Simulation summary

According to MACE-MPA-0 (machine-learned potential), Bi3CuGeSe7 in #173 has an elastic stiffness c44 of 10.93 GPa, a highest Γ-point phonon frequency of the simulation cell of 265.3 cm-1, a Poisson's ratio ν_H in the Hill approximation of 0.281, a polycrystalline P-wave velocity of 2.320 km s⁻¹, a shear sound speed (polycrystalline) of 1.280 km s⁻¹ and a Debye temperature Θ_D from the average sound velocity of 140.3 K.
At the HSE06 level, La2PtCuGe4(010) in #38 (thickness t = 4.3 Å) shows a computed energy gap of 0.00 eV.
According to PBEsol, Au4In3Sb3 in #156 has a computed energy gap of 0.00 eV.
According to MS0, LaLuNi2Sn in Cmmm (remark: doubtful: it includes the strain energy of another functional's geometry) has a ΔH_mix relative to La2Ni2Sn (P4/mbm) and Lu2Ni2Sn (P4/mbm) of 29.94 meV per atom.
At the PBEsol level, Mn6Ge2P in P-62m (remark: doubtful: it relaxed to a cell whose proportions differ from the given one's by over 8%) shows a formation enthalpy of -0.29 eV per atom.
At the r2SCAN level, Hf4SiP(101) in #124 (thickness t = 6.0 Å) shows a N(E) within ~0.2 eV of E_F of 0.675 states/eV per atom.
At the HISS level, a (100) surface slab of CoPt2Ni (~9 Å slab cut parallel to the {110} planes of the tetragonal parent structure) shows a WF of 4.77 eV.
According to HISS, ordered Ta0.75Nb0.25Mo in #123 has a N(E) within ~0.4 eV of E_F of 0.653 states/eV per atom.
At the vdW-DF2 level, a W-for-In substitution (W_In) in InSiTe3 in #162 (site fraction 1/6) shows a net μ_spin per cell of 3 μ_B and a maximum site-projected spin moment of 2.117 μ_B.
At the r2SCAN+SOC level, Te substituting for S (next to 3 Nb) in a sheet of NiNb2S4Se2 (1 in 12) (remark: doubtful) shows a WF of 5.36 eV.
At the PET-OMat-S (machine-learned potential) level, a neutral Sb-on-Pd antisite in Pd2Sn4Sb in R-3m (28-atom cell, from the pure elements) shows an E_form of 1.57 eV.
According to LDA, Cd4ZnSeTe4(11-20) in #160 (thickness t = 4.5 Å) has a computed energy gap of 2.15 eV.
According to r2SCAN+D3(BJ), B substituting for Si (site 3 of 4) in SiO2 in P21/c (1 in 16) has a net μ_spin per cell of 1 μ_B and a maximum site-projected spin moment of 0.304 μ_B.
At the HSE06 level, an Ag-for-Ir substitution (Ag_Ir) in Mg2IrAl3 in #166 (site fraction 1/8) shows a N(E) within ~0.4 eV of E_F of 0.300 states/eV per atom.
At the HISS level, La2IrAg(11-20) in #166 (thickness t = 8.4 Å) shows a computed energy gap of 0.00 eV.
At the HSE06 level, Pd2CuIn4 in R-3m shows a N(E) within ~0.2 eV of E_F of 0.358 states/eV per atom.